Simulation summary

## Au5Ag in P-62m
DFT-PBEsol results
formation energy: -0.02 eV per atom

## BaMg2AuZn in I4mm
DFT (r2SCAN) results
formation energy: -0.40 eV per atom

## Al2SiSe in I-42d
MS2 results
remark: doubtful: it includes the strain energy of another functional's geometry
formation energy: -0.38 eV per atom

## potassium hexafluorostannate(IV) in P-31m
DFT (r2SCAN) results
formation energy: -2.96 eV per atom

## C15 TaV2 in Fd-3m
DFT (LDA) results
formation energy: -0.10 eV per atom

## In4NP2Sb in P3m1
PET-OMat-S (machine-learned potential) results
formation energy: 0.04 eV per atom

## VNi5 in P-62m
MACE-MPA-0 (machine-learned potential) results
formation energy: -0.15 eV per atom

## ScZrF6 in Fm-3m
hybrid DFT (HSE06) results
formation energy: -3.80 eV per atom